First-principles data

We ran r²SCAN on the titanium vanadium iron antimonide Ti3VFe4Sb4 in I-42m and found that its atomic volume is 17.7 Å³/atom. When the strontium oxide Sr5O4 in I4/m is calculated with r²SCAN, the E_form is -2.55 eV per atom. When the zirconium palladium silicide ZrPdSi in Pnma is calculated with r²SCAN, the total magnetic moment per atom is 0.00 μ_B/atom. When the (001) SnGeS3 surface in P21/m is calculated with r²SCAN+rVV10, the IP is 5.59 eV.